Simulation summary

[r2SCAN] wurtzite GaN doped with 50% Sc on the cation sites, biaxially strained (+3%) (0001) film, single Ga24Sc24N48 SQS, coherent polarization reversal through the layered hexagonal phase (remark: not checked against measurements): ferroelectric switching barrier = 72.2 meV per formula unit, energy difference between the reversed and initial states at fixed dopant positions = 2.2 meV per formula unit
[r2SCAN+rVV10] fluorinated monoclinic ZrO2(-111), with 18.0 F per nm², etch step *ZrF5 + HF(g) → *ZrF5-F + H (on 1 O) (HF splitting its H-F bond), simulation box with 1.33 nm² in-plane area (remark: a surface atom is also pulled from its site; the surface is metastable, as it has a lower form): zero-point energy difference, product minus isolated reactants = 0.13 eV
[r2SCAN + Boltzmann transport with a constant relaxation time] Li2RhAl [F-43m], r2SCAN structure (remark: this method missed its lab check on Hall coefficients for a constant mean free path; the mean Hall coefficient's sign depends on the scattering that is assumed): ordinary low-field Hall coefficient R_H at 295 K (negative for electrons) = 0.145 ×10⁻¹⁰ m³/C
[PBE0-D3(BJ)//ωB97X-D3(BJ)] polar dissociation of an isolated ScOBr molecule to ScBr⁺ and O⁻ by electron impact (remark: not checked against measurements): minimum energy thermochemically required for the reaction at 0 K = 12.04 eV
[LAK on r2SCAN geometries] amorphous InGaZnO4 of low density (5.53 g/cm³), Ga atom (bonded to 4 O at 1.83 to 1.89 Å), defect-free, quenched sample 2 (remark: such values missed their lab check; a learned potential made the glass): ⁷¹Ga quadrupole coupling C_Q (eQV_zz/h) = -15.8 MHz
[RPBE on r2SCAN geometries] Ta4N5 [I4/m], Si migration by the interstitial mechanism (remark: not checked against measurements): migration energy for three-dimensional diffusion = 4.28 eV, formation energy of the highest transition state for Si migration, referenced to bulk Si = 7.13 eV
[PBEsol ΔSCF on r2SCAN+rVV10 geometries] clean (0001) surface of ruthenium, Mo atom (in Cl4Mo; bonded to 4 Cl, and to Ru of the surface) of the adsorbed product of the step MoCl5 → MoCl4* + Cl*, at a coverage of 0.99/nm² (remark: not checked against measurements; the product may have lower forms; about the mean of a spin-split line; less sure for a transition metal in a compound): Mo 3d5/2 chemical shift ΔE_B referenced to Mo with 6 C neighbours in hexacarbonylmolybdenum vapour after adding the work function of the surface without the adsorbate = -1.52 eV
[DD-PBE0 on HSE06 geometries] c-Si, interstitial zirconium, charge +1, spin 3/2, about Td symmetry, nucleus: Si with 4 Si at 2.35 to 2.36 Å, 8.06 Å from the atom with the most spin, mean of 24 alike: Voronoi spin population of the atom = 0.005 electrons
[ωB97X-D3(BJ)] gaseous AlH2(OH2)⁻, singlet, in loosely held pieces, anion of: aquadihydridoaluminium: vibrational zero-point energy = 0.920 eV, lowest harmonic vibrational wavenumber = 104 cm⁻¹, highest harmonic vibrational frequency = 3736 cm⁻¹
[transition-state theory on rev-vdW-DF2//r2SCAN+rVV10 (no better than guessing on published processes)] a-MoO3 vs. a-SiO2 substrate pair (the former modeling Mo native oxide with 4.1 OH/nm², the latter with 4.1 OH/nm²), initial uptake of HfCl4 after the inhibitor butanethiol (100 Pa; a full layer wherever it stays), at 10 Pa precursor (remark: this method missed its lab check on sticking probabilities; first steps on ideal surfaces, not a film's selectivity; one patch of a glass that a learned potential made; the slab has a lower form; this approach missed its lab check on selectivity): log₁₀ of the uptake selectivity ratio, oxidized Mo over SiO2, at 150 °C = -0.1, log₁₀ of the uptake selectivity ratio, oxidized Mo over SiO2, at 250 °C = 0.0
[r2SCAN+rVV10//rev-vdW-DF2] C2H2* → CHC* + H* on Al-terminated θ-CuAl2(001) with 13.7 O/nm² preadsorbed, slab area 1.46 × 10⁻¹⁴ cm² per cell (remark: the same calculation in rev-vdW-DF2 missed its lab check on clean surfaces' barriers; the layer has a lower arrangement that the search missed; the surface itself rearranges; counts from the reactant's rearranged layer; may include a further rebuilding of the surface): transition-state energy referenced to the vapor-phase reactant = 0.27 eV, E_TS(covered) − E_TS(clean), both relative to the gas phase = 1.02 eV
[PBEsol] polar orthorhombic (Pca21) HfO2 with In on 12.5% of the cation sites and compensating vacancies on 3.12% of the O sites, stress-free, one quasi-random Hf28In4O62 cell, single domain, axis 1 the long one and 3 along the polarization as counted from fluorite (remark: not checked against measurements): piezoelectric stress coefficient e33 = -1.14 C/m2, piezoelectric stress coefficient e31 = -1.36 C/m2, piezoelectric stress coefficient e32 = -1.09 C/m2, piezoelectric stress coefficient e15 = -0.13 C/m2, piezoelectric stress coefficient e24 = 0.60 C/m2
[HSE06-D3//r2SCAN+rVV10] MeOH adsorbed on 4H-SiC(0001), with one OH on each top Si atom, non-dissociative adsorption, θ = 1.02 nm⁻² (remark: not checked against measurements; an idealized termination): adsorption energy E_ads (negative = exothermic) = -0.48 eV
[r2SCAN on r2SCAN+rVV10 geometries] clean CoSi2(111) with the surface stacking sequence Si/Co/Si, surface Si atom (bonded to 3 Co and 2 Si, and to Cl of the adsorbate; level with the adsorbate-free surface's top heavy atom) beside reacted GeCl4 (split into Cl3Ge (on Co and Si) and Cl (on Co and Si)), at a coverage of 0.91/nm² (remark: other products may be lower): Bader charge on Si in the ground state = 0.90 e, Bader charge of Si with the core hole (hole charge included) = -0.04 e
[LDA] polar orthorhombic (Pca21) Hf0.5Zr0.5O2 with Al on 12.5% of the cation sites and Ta on 12.5% of the cation sites, zero stress, single Hf12Zr12Al4Ta4O64 SQS, homogeneous polarization switching via Pbcm, O ions crossing the cation planes (remark: not checked against measurements): ferroelectric switching barrier = 130.5 meV per formula unit, energy difference between the reversed and initial states at fixed dopant positions = 3.1 meV per formula unit, P_s = ΔP/2 along the c axis = 77.4 μC cm⁻²
[r2SCAN+rVV10] bare Mo(110), inhibitor layer of diethyl sulfide (bound by Et2S → C2H5S* + C2H5*), 1.54 nm² cell, 0.7 molecules per nm²: electronic work function (eWF) = 3.83 eV
[binary-encounter-Bethe (BEB) theory on Hartree-Fock orbitals with an ωB97M-V threshold] gaseous TaF4(OtBu), name: (tert-butoxo)tetrafluorotantalum (remark: not checked against measurements; Hartree-Fock's electronic state may differ from DFT's): peak value of the total electron ionisation cross-section Q_ion = 17.5 Å², electron kinetic energy at the ionisation cross-section peak (E_peak) = 98 eV
[scalar-relativistic r2SCAN] isolated neutral O–Se atom pair, pair potential normalized to the Coulomb repulsion of the bare nuclei, lowest electronic state obtained (remark: not checked against measurements): screening function φ(0.15 Å) = 0.350, screening function φ(0.2 Å) = 0.268, screening function φ(0.25 Å) = 0.214, screening function φ(0.3 Å) = 0.172, screening function φ(0.35 Å) = 0.136, screening function φ(0.4 Å) = 0.109
[ωB97M-V/SMD//B3LYP-D4] first intermediate (IM1) of the aqueous Ge(OH)3-OGeH3 + H3PO4 reaction (Ge–O cleavage, GeO2 cluster model), 3 further explicit waters, etchant at 1 mol/L, associative path; at this point: adduct: Ge-O Wiberg bond order (bond to the leaving group) = 0.69, central Ge atomic charge (IAO) = 1.73 e, leaving O atom charge (IAO) = -0.90 e
[binary-encounter-Bethe (BEB) theory on Hartree-Fock orbitals with an ωB97M-V threshold] gaseous GaCl(OMe), name: chloro(methoxo)gallium (remark: not checked against measurements): electron-impact ionization rate constant (Maxwellian EEDF, T_e = 2 eV) = 2.3e-16 m³/s, electron-impact ionization rate constant (Maxwellian EEDF, T_e = 3 eV) = 1.9e-15 m³/s, electron-impact ionization rate constant (Maxwellian EEDF, T_e = 5 eV) = 1.3e-14 m³/s, electron-impact ionization rate constant (Maxwellian EEDF, T_e = 10 eV) = 6.7e-14 m³/s
[one-shot HSE06 on r2SCAN+rVV10 orbitals and geometries] slab model of the tetragonal HfO2 (100) surface (P42/nmc, free-standing, 8 cation layers), orientation given for a 3.6 × 3.6 × 5.2 Å bulk cell, excess oxygen bound as peroxide, 3 O per 37 Å² cell on each surface (remark: this method missed its lab check; it may have no barrier to the lower form; only metastable; the k-mesh can miss a band edge): ionisation potential from the bulk valence band maximum at the higher-vacuum-level face = 9.76 eV, IE from the bulk valence band edge (lower-E_vac face) = 9.36 eV
[LDA] polar orthorhombic (Pca21) ZrO2 with S on 6.25% of the anion sites, unstrained Zr32O60S4 supercell (remark: not checked against measurements): B_H = 205 GPa, shear modulus (Voigt–Reuss–Hill average) = 82 GPa
[LC-ωPBE-D3(BJ)/SMD//B3LYP-D4 with no outer waters and a literature proton hydration energy] dissociation of aqueous [Co(NH3)2(H2O)4]²⁺ into [Co(NH3)2(OH)(H2O)3]⁺ and H⁺ (remark: the same calculation in ωB97M-V/SMD missed its lab check; the method's mean absolute error on like measurements is 4.1 log units): −log K_a at 25 °C = 12.3
[ωB97X-D3(BJ)] gaseous ZnEt2(OH2), name: aquadiethylzinc: vibrational zero-point energy = 4.172 eV
[RPBE//rev-vdW-DF2] SiH2N(CH3)2* → SiHN(CH3)2* + H* on the Ni/Si-terminated NiSi(010) surface (lattice parameters b < a < c): activation energy from the adsorbed reactant = 0.20 eV
[optB88-vdW//rev-vdW-DF2] cleavage of hydrogen from surface-bound W(OH), with WO and H both staying adsorbed, on tetragonal WSi2(112) terminated by silicon (remark: this method puts whole depositions too far uphill): energy change of the surface reaction, each species adsorbed on its own = -0.50 eV
[DLPNO-CCSD(T)/CBS//B3LYP-D4 plus ωB97M-V/SMD solvation] breaking of the silicon-silicon bond in Si(OH)3-SiH3 (a molecular model of silicon) by the F⁻ ion in water, 3 extra explicit H2O, [etchant] = 1 M, associative pathway (remark: this method missed its lab check): Gibbs free energy of activation ΔG‡ at 25 °C for the greatest climb from the reactants or any previously reached minimum = 55.3 kJ/mol, log10 of the reaction rate per bond in 1/s from the Eyring equation at 25 °C with 1 M etchant = 3.1
[binary-encounter-Bethe (BEB) theory on Hartree-Fock orbitals with an ωB97M-V threshold] gaseous BHI2, name: diiodoborane (remark: not checked against measurements): electron-impact ionization rate constant (Maxwellian EEDF, T_e = 2 eV) = 5.8e-16 m³/s, electron-impact ionization rate constant (Maxwellian EEDF, T_e = 3 eV) = 4.3e-15 m³/s, electron-impact ionization rate constant (Maxwellian EEDF, T_e = 5 eV) = 2.5e-14 m³/s, electron-impact ionization rate constant (Maxwellian EEDF, T_e = 10 eV) = 1.1e-13 m³/s
[transition-state theory on optB88-vdW//r2SCAN+rVV10] β-Si3N4(0001) with 6.0 OH and 6.0 NH per nm², reaction Ru(tmm)(CO)3 → Ru(tmm)(CO)2* + CO (Ru(tmm)(CO)3 = tricarbonyl(trimethylenemethane)ruthenium) at a full inhibitor layer of bis(dimethylamino)dimethylsilane (bound by SiMe2(NMe2)2 + H* → SiC4H12N* + C2H7N; 2.0 per nm²), 1.50 nm² cell, gas at 10 Pa (remark: not checked against measurements; from a constrained structure, not a true saddle; the slab has a lower form; with estimated vibrations): decadic logarithm of the rate coefficient in s⁻¹ for reaction out of the adsorbed state at 250 °C = -21.8
[r2SCAN+rVV10] B_Al at the 180° domain wall parallel to (10-10) in hexagonal wurtzite AlN, zigzag inversion domain boundary (IDB*), charge state q = 0, one defect per 93 Å² of wall: shortest bond distance around B at the energetically preferred domain-wall site = 1.65 angstrom, net atomic charge of B from Bader analysis, most stable site at the DW = 2.19 e, distance from B to its nearest bonded neighbor in the preferred domain = 1.66 angstrom, Q_B(B), lower-energy domain = 2.18 e
[transition-state theory on ωB97M-V//r2SCAN+rVV10] a-WO3 surface (4.1 OH nm⁻²) representing the native oxide of tungsten, MoOCl4 adsorbed, 1.46 nm² of surface per supercell (remark: not checked against measurements; one patch of a glass that a learned potential made): Arrhenius desorption activation energy of the intact molecule at 250 °C = 0.93 eV, log10 k_des (k_des in s⁻¹) for desorption of the intact molecule at 150 °C = 6.0, log10 k_des (k_des in s⁻¹) for desorption of the intact molecule at 250 °C = 8.1, log10 k_des (k_des in s⁻¹) for desorption of the intact molecule at 350 °C = 9.6, log10 k_des (k_des in s⁻¹) for desorption of the intact molecule at 450 °C = 10.6
[r2SCAN ΔSCF on r2SCAN+rVV10 geometries] hydroxylated (001) surface of anatase TiO2 with 4.7 terminal OH groups per nm², Hf atom (in C8H25HfN4; bonded to 4 N, and to 2 O of the surface) of reacted Hf(NMe2)4 (turned into C8H25HfN4 (with H from the slab, on O and Ti)), at a coverage of 0.78/nm² (remark: its lab check passed, but had no case like this; the real surface's full reconstruction is left out; its calibration, in a metal, may not carry over; other products may be lower; less sure for a transition metal in a compound): Hf 4f7/2 core-electron binding energy (CEBE) from the adsorbate-free substrate's vacuum level on a scale anchored to one measured line = 21.40 eV